Relaxed structures from a DFT study of the aqueous equilibrium [Zr(C5H7O2)(OH)3(H2O)] + C5H8O2 ⇌ [Zr(C5H7O2)2(OH)2] + 2 H2O; ligand, in any protonation state: acetylacetonate

They can include metastable forms and fragments. Learned potentials proposed many of the starting structures.

A dissolved species (10 C, 16 H, 6 O and 1 Zr atoms, singlet), relaxed in B3LYP-D4 in a continuum of water:
33
pbc="F F F"
Zr 1.483 -0.5 -0.79
C -0.847 -4.266 -0.094
C -0.682 -2.817 -0.446
O 0.533 -2.386 -0.49
C -1.797 -2.015 -0.712
C -1.719 -0.665 -1.11
C -2.967 0.105 -1.429
O -0.614 -0.032 -1.228
H -0.381 -4.455 0.887
H -1.9 -4.571 -0.067
H -0.305 -4.88 -0.832
H -2.783 -2.472 -0.645
H -3.025 0.985 -0.767
H -3.874 -0.501 -1.314
H -2.904 0.483 -2.463
C 1.687 3.963 -0.43
C 1.382 2.575 0.048
O 1.756 1.618 -0.732
C 0.74 2.366 1.275
C 0.49 1.092 1.823
C -0.144 0.961 3.177
O 0.787 0.002 1.225
H 1.346 4.731 0.276
H 2.774 4.062 -0.585
H 1.206 4.122 -1.409
H 0.46 3.24 1.861
H 0.517 0.368 3.831
H -0.347 1.934 3.641
H -1.087 0.398 3.076
O 1.911 -0.56 -2.738
O 3.215 -1.175 -0.064
H 1.555 -0.174 -3.549
H 3.533 -1.535 0.774

A dissolved species (10 C, 18 H, 7 O and 1 Zr atoms, singlet), relaxed in B3LYP-D4 in a continuum of water:
36
pbc="F F F"
Zr 1.557 -0.54 -0.532
C -2.84 -1.547 -0.02
C -1.397 -1.518 0.397
O -0.554 -1.185 -0.503
C -1.026 -1.86 1.71
C 0.313 -1.946 2.112
C 0.668 -2.456 3.479
O 1.303 -1.618 1.361
H -3.13 -0.542 -0.37
H -2.958 -2.234 -0.873
H -3.505 -1.857 0.796
H -1.804 -2.146 2.416
H 1.255 -1.69 4.012
H -0.219 -2.716 4.071
H 1.314 -3.344 3.377
C -1.033 1.931 -3.371
C -0.381 1.552 -2.07
O 0.498 0.631 -2.126
C -0.755 2.219 -0.882
C -0.147 2.013 0.361
C -0.561 2.817 1.559
O 0.788 1.15 0.557
H -1.77 2.734 -3.253
H -1.523 1.041 -3.8
H -0.256 2.247 -4.086
H -1.527 2.984 -0.951
H -1.345 3.547 1.322
H 0.319 3.34 1.968
H -0.922 2.131 2.343
O 3.454 -0.661 0.256
O 1.828 -1.978 -1.921
O 2.99 0.977 -1.632
H 3.498 -1.2 1.058
H 1.184 -2.248 -2.59
H 3.932 0.743 -1.635
H 2.753 1.226 -2.54

A dissolved species (10 C, 16 H, 6 O and 1 Zr atoms, singlet), relaxed in B3LYP-D4 in a continuum of water:
33
pbc="F F F"
Zr -0.685 -0.493 -1.599
C 1.658 -1.944 1.997
C 1.468 -1.382 0.619
O 0.276 -1.391 0.159
C 2.573 -0.889 -0.106
C 2.493 -0.41 -1.419
C 3.73 0.01 -2.157
O 1.386 -0.306 -2.073
H 2.707 -1.918 2.319
H 1.29 -2.983 2.019
H 1.041 -1.368 2.706
H 3.554 -0.932 0.363
H 3.62 1.058 -2.48
H 3.83 -0.6 -3.07
H 4.635 -0.094 -1.546
C -0.228 2.942 1.324
C -0.905 1.765 0.684
O -0.355 1.296 -0.37
C -2.09 1.238 1.237
C -2.815 0.185 0.67
C -4.115 -0.26 1.27
O -2.436 -0.456 -0.383
H 0.796 2.651 1.612
H -0.767 3.306 2.208
H -0.137 3.754 0.585
H -2.491 1.712 2.132
H -4.046 -1.329 1.531
H -4.382 0.32 2.162
H -4.913 -0.163 0.515
O -1.247 0.631 -3.149
O -1.113 -2.297 -2.334
H -1.131 1.546 -3.434
H -1.199 -3.197 -1.993

A dissolved species (10 C, 18 H, 7 O and 1 Zr atoms, singlet), relaxed in B3LYP-D4 in a continuum of water:
36
pbc="F F F"
Zr 0.091 -1.188 1.306
C 2.163 -2.106 -2.658
C 1.065 -1.622 -1.752
O 1.196 -1.894 -0.514
C -0.029 -0.915 -2.298
C -1.143 -0.495 -1.561
C -2.293 0.193 -2.237
O -1.26 -0.672 -0.291
H 3.115 -1.645 -2.345
H 2.277 -3.196 -2.54
H 1.973 -1.869 -3.713
H -0.031 -0.732 -3.371
H -3.221 -0.37 -2.043
H -2.143 0.291 -3.32
H -2.422 1.193 -1.792
C -1.794 2.614 2.888
C -0.816 1.827 2.063
O -0.768 0.565 2.304
C -0.013 2.465 1.111
C 1.01 1.794 0.418
C 1.929 2.544 -0.503
O 1.228 0.541 0.538
H -2.808 2.208 2.734
H -1.785 3.682 2.639
H -1.554 2.484 3.956
H -0.128 3.538 0.963
H 2.97 2.406 -0.17
H 1.851 2.111 -1.514
H 1.697 3.616 -0.544
O 1.758 -1.648 2.345
O -1.222 -1.968 2.688
O -0.385 -3.445 0.808
H 2.667 -1.524 2.038
H -1.579 -1.303 3.293
H -0.382 -3.719 -0.123
H -1.215 -3.762 1.199

A dissolved species with 12 outer waters (10 C, 40 H, 18 O and 1 Zr atoms, singlet), relaxed in B3LYP-D4 in a continuum of water:
69
pbc="F F F"
Zr -0.95 0.075 -0.721
C -2.754 -3.857 0.463
C -2.777 -2.411 0.074
O -1.657 -1.908 -0.311
C -3.973 -1.676 0.136
C -4.095 -0.34 -0.27
C -5.426 0.348 -0.261
O -3.094 0.357 -0.683
H -2.104 -3.976 1.346
H -3.754 -4.243 0.695
H -2.303 -4.447 -0.351
H -4.872 -2.193 0.469
H -5.359 1.255 0.363
H -6.226 -0.301 0.114
H -5.668 0.679 -1.284
C -0.408 4.479 -0.069
C -0.715 3.076 0.356
O -0.582 2.168 -0.558
C -1.098 2.796 1.669
C -1.317 1.496 2.18
C -1.644 1.309 3.632
O -1.216 0.44 1.469
H -0.61 5.206 0.726
H 0.655 4.54 -0.356
H -0.998 4.727 -0.965
H -1.198 3.633 2.357
H -0.792 0.811 4.124
H -1.844 2.261 4.139
H -2.511 0.637 3.729
O -0.822 0.096 -2.682
O 0.919 -0.575 -0.25
H -0.154 0.317 -3.369
H 1.024 -1.427 0.211
O 3.38 -0.643 -1.33
H 2.43 -0.605 -1.043
H 3.677 0.289 -1.199
O -0.001 -1.757 2.906
H 0.919 -1.418 3.023
H -0.47 -1.042 2.43
O -3.53 2.93 -1.784
H -3.39 2.044 -1.388
H -2.634 3.287 -1.88
O 5.455 -4.477 0.771
H 5.818 -4.493 1.669
H 4.762 -3.772 0.794
O 3.223 -1.013 -4.013
H 3.311 -0.929 -3.026
H 2.96 -1.933 -4.169
O 3.672 2.094 -0.833
H 2.943 2.35 -1.448
H 3.206 1.933 0.018
O 1.219 0.759 -4.406
H 1.116 0.968 -5.346
H 1.95 0.087 -4.346
O 2.148 1.277 1.377
H 1.504 1.918 1.715
H 1.629 0.658 0.804
O 0.82 -3.313 0.826
H 0.45 -2.856 1.624
H 0.092 -3.289 0.183
O 1.511 2.726 -2.462
H 0.752 2.545 -1.872
H 1.43 2.063 -3.184
O 2.662 -0.923 3.014
H 3.037 -1.497 2.309
H 2.54 -0.059 2.56
O 3.514 -2.516 0.807
H 2.609 -2.882 0.699
H 3.607 -1.864 0.076

A dissolved species with 12 outer waters (10 C, 40 H, 18 O and 1 Zr atoms, singlet), relaxed in B3LYP-D4 in a continuum of water:
69
pbc="F F F"
Zr -0.15 -0.474 1.123
C -1.473 -4.714 0.717
C -1.677 -3.23 0.696
O -0.62 -2.515 0.905
C -2.936 -2.678 0.45
C -3.186 -1.294 0.327
C -4.562 -0.805 -0.017
O -2.281 -0.404 0.474
H -1.032 -5.007 1.684
H -2.407 -5.264 0.553
H -0.744 -4.985 -0.065
H -3.77 -3.361 0.295
H -4.874 -0.048 0.719
H -5.297 -1.618 -0.052
H -4.526 -0.305 -1
C -0.847 3.86 2.061
C -0.942 2.386 2.304
O -0.28 1.634 1.486
C -1.694 1.88 3.369
C -1.737 0.516 3.718
C -2.486 0.063 4.935
O -1.143 -0.394 3.041
H -1.459 4.437 2.765
H 0.206 4.173 2.149
H -1.162 4.076 1.027
H -2.224 2.589 4.003
H -1.793 -0.47 5.607
H -2.954 0.897 5.472
H -3.26 -0.661 4.629
O 0.349 -0.024 -0.775
O 1.642 -0.903 1.926
H 0.111 0.763 -1.321
H 2.18 -0.253 2.436
O -0.314 2.06 -2.448
H -0.458 1.46 -3.22
H 0.566 2.466 -2.613
O 3.336 -2.427 0.489
H 4.229 -2.284 0.833
H 2.738 -1.888 1.077
O 2.295 2.806 -3.024
H 2.895 2.456 -2.32
H 2.658 3.663 -3.292
O 3.035 1.123 3.185
H 3.996 1.009 3.231
H 2.881 1.728 2.414
O 2.328 0.293 -4.332
H 2.538 -0.225 -3.531
H 2.364 1.223 -4.022
O -0.472 0.164 -4.462
H -0.7 -0.58 -3.855
H 0.512 0.14 -4.506
O 1.526 -3.11 -3.164
H 1.733 -3.018 -4.106
H 2.011 -2.37 -2.725
O 3.715 1.463 -1.131
H 4.683 1.461 -1.105
H 3.442 0.539 -1.366
O 2.36 2.617 0.997
H 1.432 2.31 0.977
H 2.807 2.173 0.242
O 2.649 -0.994 -1.732
H 3.005 -1.546 -0.99
H 1.777 -0.656 -1.382
O -0.895 -1.828 -2.552
H -0.12 -2.382 -2.799
H -0.54 -1.244 -1.845
O -2.635 2.103 -0.844
H -1.813 2.167 -1.372
H -2.537 1.265 -0.349

A dissolved species with 12 outer waters (10 C, 42 H, 19 O and 1 Zr atoms, singlet), relaxed in B3LYP-D4 in a continuum of water:
72
pbc="F F F"
Zr -0.235 -0.631 0.31
C -4.507 -1.587 1.466
C -3.054 -1.331 1.742
O -2.284 -1.298 0.722
C -2.593 -1.161 3.058
C -1.23 -1.053 3.365
C -0.766 -1.011 4.792
O -0.307 -0.996 2.475
H -4.886 -0.805 0.789
H -4.612 -2.55 0.94
H -5.11 -1.604 2.383
H -3.312 -1.203 3.875
H -0.228 -0.065 4.966
H -1.596 -1.096 5.504
H -0.046 -1.828 4.964
C -3.187 0.744 -2.857
C -2.412 0.821 -1.574
O -1.48 -0.043 -1.417
C -2.726 1.813 -0.626
C -2.01 2.035 0.557
C -2.361 3.188 1.447
O -1.015 1.305 0.929
H -3.931 1.545 -2.941
H -3.694 -0.233 -2.914
H -2.489 0.795 -3.708
H -3.543 2.493 -0.859
H -3.284 3.689 1.129
H -1.533 3.916 1.433
H -2.463 2.836 2.485
O 1.649 -0.146 1.078
O 0.056 -2.6 -0.202
O 1.079 -0.031 -1.435
H 1.596 -0.191 2.045
H -0.675 -3.221 -0.069
H 2.065 -0.19 -1.447
H 0.785 -0.089 -2.387
O 3.777 -1.806 0.706
H 3.352 -2.691 0.632
H 3.011 -1.204 0.893
O -1.421 -2.05 -3.474
H -0.678 -2.655 -3.243
H -1.509 -1.465 -2.693
O 4.854 1.85 -0.878
H 4.113 2.092 -0.266
H 4.89 2.567 -1.529
O 0.725 2.465 2.851
H 1.495 2.56 2.253
H 0.057 2.03 2.278
O -0.106 4.883 3.857
H -0.783 5.22 3.253
H 0.172 4.021 3.46
O 3.707 -0.513 -1.667
H 3.862 -1.068 -0.859
H 4.178 0.34 -1.493
O 0.587 -0.182 -4.074
H -0.169 -0.811 -4.082
H 1.378 -0.749 -4.209
O 2.684 2.314 0.745
H 2.092 2.682 0.051
H 2.363 1.373 0.828
O 0.833 -3.495 -2.704
H 0.674 -3.146 -1.796
H 1.561 -2.953 -3.075
O 2.228 -4.111 0.522
H 2.413 -4.657 -0.257
H 1.433 -3.577 0.27
O 0.866 2.832 -1.319
H 0.872 1.857 -1.423
H 1.247 3.171 -2.142
O 2.809 -1.832 -3.853
H 3.496 -2.149 -4.458
H 3.277 -1.356 -3.123

A dissolved species with 12 outer waters (10 C, 42 H, 19 O and 1 Zr atoms, singlet), relaxed in B3LYP-D4 in a continuum of water:
72
pbc="F F F"
Zr 0.332 1.156 0.871
C -3.73 -0.344 2.287
C -2.254 -0.093 2.401
O -1.637 0.194 1.318
C -1.605 -0.213 3.642
C -0.212 -0.186 3.765
C 0.448 -0.535 5.066
O 0.581 0.105 2.79
H -4.203 0.502 1.765
H -3.895 -1.242 1.668
H -4.201 -0.492 3.267
H -2.2 -0.458 4.52
H 1.11 0.292 5.371
H -0.281 -0.738 5.86
H 1.086 -1.422 4.92
C -3.029 2.757 -1.687
C -2.154 2.672 -0.47
O -1.105 1.956 -0.581
C -2.508 3.359 0.711
C -1.709 3.39 1.858
C -2.115 4.193 3.058
O -0.592 2.753 1.957
H -3.857 3.466 -1.56
H -3.438 1.753 -1.895
H -2.419 3.044 -2.558
H -3.427 3.944 0.708
H -3.056 4.733 2.899
H -1.314 4.909 3.306
H -2.221 3.515 3.921
O 2.196 1.741 1.555
O 0.612 -0.476 -0.353
O 1.43 2.29 -0.81
H 2.3 1.569 2.503
H 0.02 -0.601 -1.109
H 2.393 2.201 -0.742
H 1.179 2.035 -1.754
O 3.105 -0.753 -1.391
H 2.184 -0.597 -1.056
H 3.666 -0.541 -0.605
O 2.574 -3.115 -2.564
H 3.105 -3.868 -2.268
H 2.886 -2.324 -2.05
O 3.17 0.346 -3.911
H 2.981 -0.459 -4.444
H 3.253 0.001 -2.99
O -0.17 -3.012 -3.099
H 0.781 -3.091 -2.863
H -0.66 -3.28 -2.286
O -1.543 -3.501 -0.714
H -1.987 -2.619 -0.722
H -0.733 -3.376 -0.175
O 0.808 1.589 -3.274
H 1.64 1.161 -3.597
H 0.15 0.857 -3.23
O 1.013 -2.983 0.471
H 1.557 -3.373 -0.232
H 0.87 -2.041 0.174
O 4.245 -0.045 0.996
H 3.831 -0.771 1.517
H 3.592 0.687 1.119
O 2.667 -1.839 2.45
H 2.17 -2.369 1.787
H 2.037 -1.123 2.671
O 2.636 -2.121 -5.152
H 2.621 -2.574 -4.277
H 1.723 -2.181 -5.474
O -1.072 -0.468 -3.172
H -0.693 -1.388 -3.23
H -1.619 -0.366 -3.966
O -2.736 -0.995 -0.959
H -2.208 -0.718 -1.74
H -2.37 -0.48 -0.208
